DFT-HSE06 predicts that a pair made of a N substitutional on O and an In substitutional on Sn (N(O)–In(Sn)) in cassiterite (SnO2) (charge +3, spin 1/2, about C1 symmetry, nucleus: Sn with 6 O at 2.00 to 2.24 Å, 3.16 Å from the atom with the most spin) (remark: the isotropic part lacks core polarization) has a Fermi contact term of the ¹¹⁹Sn hyperfine interaction of -195 MHz and an anisotropic ¹¹⁹Sn hyperfine coupling constant b (A∥ = a + 2b) of -16.8 MHz.